First-principles data

Calculations on Na incorporated on the Hg sublattice in silver mercury iodide (Ag2HgI4) in P-42m, tetragonal with hybrid DFT (HSE06) (remark: further charges may be stable) yield an ε(0/-) − Ev of 0.19 eV and an Ec − ε(0/-) of 1.84 eV.

With r2SCAN with HSE06 band edges, we obtain for the Ta self-interstitial in sodium tantalum oxide (Na2Ta4O11) in R-3c, rhombohedral (remark: further charges may be stable) a zero-phonon line (ZPL) for hole capture at q = +3 of 3.65 eV, a reorganisation energy λ for hole capture by a centre of charge +3 of 0.88 eV, an average phonon energy for hole capture in charge state +3 of 68 meV, a lower-bound Huang-Rhys factor for capture of a hole by the defect with charge +3 of 12.9, a classical barrier ΔEb for non-radiative hole capture in the +3 charge state of 2.19 eV and a free-to-bound emission peak (radiative hole capture, initial q = +3) of 2.77 eV.

With DD-RSH-CAM, we obtain for a Zn-site vacancy in Zn2GeSiP4 in I-4, tetragonal (site 2c at 0 0.5 0.25) (remark: further charges may be stable) an ε(2+/2-) − Ev of 0.50 eV and an Ec − ε(2+/2-) of 1.45 eV.

Calculations on the (110) face of nickel titanium oxide (NiTi2O5) in Cmcm, orthorhombic (top layer 2 O, then O) with r2SCAN+U yield a theoretical surface electronic gap of 2.52 eV.

With r2SCAN with HSE06 band edges, we obtain for F incorporated on the O sublattice in cesium scandium molybdenum oxide (CsScMo2O8) in P-3m1, trigonal (site 2d at 1/3 2/3 0.06) (remark: further charges may be stable) a photoluminescence linewidth at 300 K for recombination of a valence-band hole with the defect in charge state 0 of 0.80 eV.

With r2SCAN+rVV10 with HSE06 band edges, we obtain for Li incorporated on the Cd sublattice in rubidium cadmium chloride (Rb2CdCl4) in I4/mmm, tetragonal (remark: further charges may be stable) an unpaired electron count at charge 0 of 1 and an unpaired electron count at charge -1 of 0.00.

Calculations on Pr incorporated on the Mg sublattice in normal spinel MgAl2O4 with r2SCAN with HSE06 band edges (remark: further charges may be stable) yield a zero-phonon line (ZPL) for hole capture at q = 0 of 6.72 eV, a reorganisation energy λ for hole capture by a centre of charge 0 of 0.99 eV, an average phonon energy for hole capture in charge state 0 of 91 meV, a lower-bound Huang-Rhys factor for capture of a hole by the defect with charge 0 of 10.9, a classical barrier ΔEb for non-radiative hole capture in the 0 charge state of 8.30 eV and a free-to-bound emission peak (radiative hole capture, initial q = 0) of 5.73 eV.

With r2SCAN with HSE06 band edges, we obtain for Sn on Sb's site in CuPdSbS3 in P212121 (remark: further charges may be stable) an unpaired electron count at charge 0 of 1 and an unpaired electron count at charge -1 of 0.00.

Calculations on a S-on-Sn antisite defect in hafnium tin sulfide (HfSnS3) in Pnma, orthorhombic with hybrid DFT (HSE06) (remark: further charges may be stable) yield an ε(2+/0) − Ev of 0.31 eV and an Ec − ε(2+/0) of 1.36 eV.

Calculations on the (131) surface of MgZr3PdPt2In2 in Amm2 (ending in PdIn over Zr) with DFT (r2SCAN) yield an E_vac − EF of 4.30 eV.

Calculations on O vacancy in Sr3Sc2O6 in I4/mmm (site 8g at 0 0.5 0.08, in the growth that favours it most) with r2SCAN with HSE06 band edges (remark: further charges may be stable) yield an E_form at the VBM (q = +2) of -5.71 eV, an E_form at the VBM (q = +1) of -2.83 eV and an E_form at the VBM (q = 0) of 0.82 eV.

With r2SCAN+rVV10 with HSE06 band edges, we obtain for F incorporated on the Te sublattice in ordered Mg0.75Cd0.25Te in P-43m, cubic an ε(+/-) − Ev of 1.81 eV and an Ec − ε(+/-) of 0.95 eV.

Calculations on a Te-on-Pd antisite defect in BaPdTeO6 in P312, trigonal with DD-RSH-CAM (remark: further charges may be stable) yield an ε(2+/0) − Ev of 3.51 eV and an Ec − ε(2+/0) of 1.41 eV.

With DFT (r2SCAN), we obtain for the (110) face of Ti4C3O in Cmmm, orthorhombic (top layer a half layer of CO, then 2 Ti) an E_vac − EF of 5.11 eV.

With DD-RSH-CAM, we obtain for O incorporated on the F sublattice in orthorhombic BaF2 (site 4c at 0.36 0.25 0.43) an ε(3+/2+) − Ev of 0.98 eV, an Ec − ε(3+/2+) of 11.57 eV, an ε(2+/+) − Ev of 3.05 eV, an Ec − ε(2+/+) of 9.49 eV, an ε(+/0) − Ev of 4.39 eV and an Ec − ε(+/0) of 8.16 eV.

With hybrid DFT (HSE06), we obtain for the (101) face of CuAlTeS in I212121, orthorhombic (top layer Te, then Al, from the bulk band edges) an electron affinity of 3.79 eV.